Computed values

Q: What does r2SCAN meta-GGA give for AgP₃O₉ [C222₁, #20] (T = 300 K)?
A: The 4ph percentage of the scattering rate of heat-carrying modes is 23.

Q: What does r2SCAN meta-GGA give for Au-197 Mossbauer data on K₂AuPO₄ [P2₁/m, #11]?
A: The quadrupole splitting ΔEQ of Au is 3.96 mm/s, the Au-site Vzz is 32.4 ×10²¹ V/m² and the asymmetry parameter of the electric field gradient at Au is 0.99.

Q: What does r2SCAN meta-GGA give for Au-197 Mossbauer data on Yb₂Au [Pnma, #62]?
A: The quadrupole splitting ΔEQ of Au is -0.91 mm/s, the Au-site Vzz is -8.36 ×10²¹ V/m² and the asymmetry parameter of the electric field gradient at Au is 0.39.

Task: estimate the r2SCAN meta-GGA result for YSGG garnet (T = 600 K).
Answer: median MFP of heat-carrying phonons 32 nm and thermal-conductivity-weighted median phonon lifetime 8.2 ps

Task: estimate the HSE06 hybrid DFT result for a v_In center in In₃AlSb₄ [P-43m, #215].
Answer: (+3/+1) level relative to the valence band maximum 0.08 eV, (+3/+1) level's depth below the conduction band minimum 0.75 eV, (+1/-2) level relative to the valence band maximum 0.48 eV, (+1/-2) level's depth below the conduction band minimum 0.36 eV, (-2/-3) level relative to the valence band maximum 0.56 eV and (-2/-3) level's depth below the conduction band minimum 0.28 eV

Q: What does HSE06+SOC give for AgCuHgSiS₄ [I-4, #82]?
A: The thermoelectric power of the undoped crystal at 900 K with density-of-states scattering is -782 μV K⁻¹.

Task: estimate the r2SCAN+rVV10 result for RbAuNpTe3 [Cmcm].
Answer: size of the Au NMR quadrupolar coupling CQ 75.0 MHz and highest Au NQR frequency 37.6 MHz

Q: What does r2SCAN+SOC give for holes in ThPSe [P4/nmm] (remark: The undoped crystal's own electrons and holes change the coefficient by 10 μV/K or more up to 10²¹ per cm³ at 300 K, up to 10²¹ at 600 K and up to 10²¹ at 900 K, and the second set's often at heavier doping and lower temperature too. Those values hang on the overlap, and on giving electrons and holes the same relaxation time. r2SCAN can close a real gap)?
A: The S at carrier concentration 1e+18 cm⁻³ and T = 300 K is 0 μV K⁻¹, the S at carrier concentration 1e+19 cm⁻³ and T = 300 K is 0 μV K⁻¹, the S at carrier concentration 1e+20 cm⁻³ and T = 300 K is 0 μV K⁻¹ and the S at carrier concentration 1e+21 cm⁻³ and T = 300 K is 2 μV K⁻¹.